First-principles data

formula  space group  method  result
Ca2PtB10  Pbam  DFT (r2SCAN)  nearest-neighbour spacing d(B–B) 1.68 Å; nearest-neighbour bond length d(Pt–B) 2.22 Å; nearest-neighbour bond length d(Ca–B) 2.91 Å
KNa3Au2Bi2  Pm  r2SCAN+rVV10  nearest-neighbour bond length d(Au–Bi) 2.76 Å; nearest-neighbour bond length d(Na–Bi) 3.21 Å; nearest-neighbour bond length d(Na–Au) 3.33 Å; nearest-neighbour bond length d(K–Bi) 3.44 Å
CaAg4  I4/m  DFT (r2SCAN)  nearest-neighbour spacing d(Ag–Ag) 2.81 Å; nearest-neighbour bond length d(Ca–Ag) 3.06 Å
PrRh2Sn4  Pnma  DFT (r2SCAN)  nearest-neighbour bond length d(Rh–Sn) 2.70 Å; nearest-neighbour bond length d(Pr–Sn) 3.18 Å
Pd5AgTe  P4/mmm  DFT (r2SCAN)  nearest-neighbour bond length d(Pd–Te) 2.65 Å; nearest-neighbour bond length d(Pd–Ag) 2.82 Å; nearest-neighbour spacing d(Pd–Pd) 2.82 Å
Rb2TeSe2  Cmc21  r2SCAN+rVV10  nearest-neighbour bond length d(Te–Se) 2.58 Å; nearest-neighbour bond length d(Rb–Se) 3.48 Å
RhIr2Zn5  I4/mmm  DFT (r2SCAN)  nearest-neighbour bond length d(Ir–Zn) 2.60 Å; nearest-neighbour bond length d(Rh–Zn) 2.60 Å; nearest-neighbour spacing d(Zn–Zn) 2.60 Å
Tl3CeAc2Te6  C2/m  r2SCAN+rVV10  nearest-neighbour bond length d(Ce–Te) 3.22 Å; nearest-neighbour bond length d(Ac–Te) 3.32 Å; nearest-neighbour bond length d(Tl–Te) 3.46 Å
Hg2PdNpO6  C2/m  DFT (r2SCAN)  nearest-neighbour bond length d(Np–O) 1.92 Å; nearest-neighbour bond length d(Pd–O) 1.99 Å; nearest-neighbour bond length d(Hg–O) 2.14 Å
MnPt2  Cmcm  DFT (r2SCAN)  nearest-neighbour bond length d(Mn–Pt) 2.67 Å; nearest-neighbour spacing d(Pt–Pt) 2.73 Å
Rb3Ho2ErTe6  C2/m  r2SCAN+rVV10  nearest-neighbour bond length d(Er–Te) 3.07 Å; nearest-neighbour bond length d(Ho–Te) 3.08 Å; nearest-neighbour bond length d(Rb–Te) 3.60 Å
CH5NaO6P2  P21/c  r2SCAN+rVV10  nearest-neighbour bond length d(H–O) 1.02 Å; nearest-neighbour bond length d(H–C) 1.09 Å; nearest-neighbour bond length d(P–O) 1.50 Å; nearest-neighbour bond length d(Na–O) 2.29 Å